Calculations on TaRhIr<sub>2</sub> (space group P4/mmm) with SCAN yield a theoretical energy gap of 0.00 eV.
With N12-SX, we obtain for ordered Si<sub>0.5</sub>Ge<sub>0.5</sub> (space group Pmma) a theoretical energy gap of 1.06 eV. When Si0.5Ge0.5 (alloy, amorphous) is measured, the optical gap is 1.43 eV (film, hydrogenated a-Si,Ge:H, about 50 at.% Ge, magnetron sputtered, Tauc plot).